compound; symmetry; case; method; remark; result
RuCrMo2N4; P3m1, no. 156; P3m1 ordering, 4% unlike pairs; DFT-HSE06; doubtful: it includes the strain energy of another functional's geometry; formation energy per atom 0.0 eV per atom
In2Au4SbBi; F222, no. 22; -; DFT-HSE06; -; calculated Eg 0.0 eV
AuPtSb2; P-3m1, no. 164; -; DFT-r2SCAN; -; "DOS near EF (about ±0.2 eV) 0.399 states/eV per atom; ⟨vF⟩ 7.090 10⁵ m/s"
ordered Ba1.5Sr0.5NiPO6; P-4m2, no. 115; -; DFT-r2SCAN; -; formation energy per atom -2.2 eV per atom
InAg4Ba2Ge3; P-4m2, no. 115; lattice fixed to that of Ba2Ag4InSn3; DFT-r2SCAN; -; "c33 50.80 GPa; c44 19.70 GPa; νH 0.268; aggregate compressional wave velocity VP 2.942 km/s; transverse sound velocity vt of the polycrystalline aggregate 1.656 km/s; θD from the mean sound velocity 183.4 K"
Au2RuMg3; P4/mmm, no. 123; -; DFT (LDA); -; DOS near EF (about ±0.2 eV) 0.564 states/eV per atom
BaSb3; P21/c, no. 14; at p = 2 GPa; DFT-PBEsol; -; volume per atom 32 Å³/atom
CuTiTa; P4/nmm, no. 129; lattice fixed to that of HfTiCu; DFT-PBEsol; -; DOS near EF (about ±0.2 eV) 1.226 states/eV per atom
Sb4SeTe5; Imm2; -; DFT-HSE06; -; DOS near EF (about ±0.2 eV) 0.549 states/eV per atom
CsCd4Bi3; P4/mmm; +2.4% uniaxial strain along [110], other dimensions held; DFT-PBEsol; -; "DOS near EF (about ±0.2 eV) 0.218 states/eV per atom; energy relative to the unstrained structure 1.565 meV atom⁻¹; σ_uniaxial (tensile > 0) 0.824 GPa"
Zr10CrW; P-1; -1.6% biaxial strain in the (001) plane; DFT-r2SCAN; -; "lattice parameter along the a axis 5.696 angstrom; b 6.677 angstrom; unit-cell parameter c 7.762 angstrom; calculated density 7.492 g/cm3; average nearest-neighbor distance 2.830 angstrom; shortest Zr–X distance (X in the first shell) 2.690 angstrom"
AlZr2O; P63/mmc, no. 194; -; DFT-r2SCAN; -; "calculated density 5.847 g/cm3; average nearest-neighbor distance 2.474 angstrom; lattice parameter along the a axis 3.134 angstrom; unit-cell parameter c 15.05 angstrom; Zr-site bond length averaged over the 3 nearest neighbours 2.321 angstrom"
Sc2Pr2BaO7; I4/mmm, no. 139; -; DFT-PBEsol; -; "DOS near EF (about ±0.4 eV) 0.943 states/eV per atom; DOS spin polarization near EF 99.94 %; maximum site-projected spin moment 1.887 μ_B"
LiAgScAlSe4; Ama2; -; AK13; -; calculated Eg 1.5 eV
ZnIr2Ge; Fm-3m; -; RPA@PBEsol; doubtful: it includes the strain energy of another functional's geometry; formation energy per atom -0.2 eV per atom
ordered Mg0.875Zn0.125; P-6m2, no. 187; under uniaxial strain of +0.5% in the [1-100] direction; DFT-PBEsol; -; volume per atom 21 Å³/atom